1. C4Pb3Zr6 (R3m, rhombohedral): r2SCAN elastic shear modulus 72 GPa, modulus of elasticity 177 GPa
2. Mg3ZnO4 (Cm): r2SCAN bulk elastic modulus 173 GPa
3. As7Fe2NiRhSb (P1, triclinic): r2SCAN heat of formation -0.24 eV/atom
4. AuC2Nb2STa (R3m, rhombohedral): r2SCAN heat of formation -0.69 eV/atom